DFT results

orthorhombic Pd5Te in Cmmm, neutral Pd vacancy (site 1 of 3), cell size N_atoms = 36
functional: HSE06
density of states within about 0.4 eV of the Fermi level: 0.465 states/eV per atom

trigonal Ge2SSe in P3m1, Bi on the Se site, 1 of 9 replaced
functional: LDA
density of states within about 0.4 eV of the Fermi level: 0.146 states/eV per atom

tetragonal Ag4Se5Sn in I4/m, neutral Ag vacancy, cell size N_atoms = 40
functional: r²SCAN
density of states within about 0.4 eV of the Fermi level: 0.434 states/eV per atom

cubic GaSbTa6 in Pm-3
functional: r²SCAN+SOC
density of states within about 0.4 eV of the Fermi level: 0.932 states/eV per atom

trigonal Nb2S7SeSn2 in P3m1, neutral Nb vacancy (next to 3 S and 3 Se), cell size N_atoms = 36
functional: vdW-DF2
density of states within about 0.4 eV of the Fermi level: 0.281 states/eV per atom

triclinic BrS6Sc6Te5 in P-1, well-separated dopants
functional: GGA-PBEsol
remark: doubtful: this method may have relaxed the cell to another structure than the given one
density of states within about 0.4 eV of the Fermi level: 0.352 states/eV per atom
interaction energy of the pair (negative for attraction): -0.087 eV

tetragonal NbRu6Ta2Ti3 in P4mm, Mo on the Ta site (site 2 of 2), 1 of 4 replaced
functional: TM
density of states within about 0.4 eV of the Fermi level: 0.801 states/eV per atom

monoclinic AgAl3Au2La12Zn6 in C2
functional: GGA-PBEsol
density of states within about 0.4 eV of the Fermi level: 0.888 states/eV per atom
energy of mixing from La4AgZn2Al and La4AuZn2Al in the C2/m structure: -0.753 meV/atom

tetragonal AgLa5Mg4 in P4/mmm, neutral Mg-on-Ag antisite, cell size N_atoms = 40
functional: HSE06
density of states within about 0.4 eV of the Fermi level: 0.866 states/eV per atom

D024 Pd3Ti, W on the Pd site (site 2 of 2), 1 of 36 replaced
functional: HSE06
density of states within about 0.4 eV of the Fermi level: 0.267 states/eV per atom

monoclinic Al4NiSc in P21/m
functional: r²SCAN
density of states within about 0.4 eV of the Fermi level: 0.302 states/eV per atom

trigonal AlCo2Si2 in P-3m1, Nb on the Al site, 1 of 6 replaced
functional: r²SCAN+rVV10
density of states within about 0.4 eV of the Fermi level: 0.282 states/eV per atom

Ti6Ru7Al16 in Fm-3m, neutral Ti vacancy, 29-atom cell
functional: MGGAC
density of states within about 0.4 eV of the Fermi level: 0.502 states/eV per atom

hexagonal InMgY in P-62m
functional: r²SCAN
density of states within about 0.4 eV of the Fermi level: 0.282 states/eV per atom

D88 Si3Zr5, Cd on the Zr site (15-fold site), 1 of 20 replaced
functional: HSE06
density of states within about 0.4 eV of the Fermi level: 0.381 states/eV per atom

NbRh in P4/mmm, Sb substituting for Rh, 1 in 16
functional: HISS
density of states within about 0.4 eV of the Fermi level: 0.569 states/eV per atom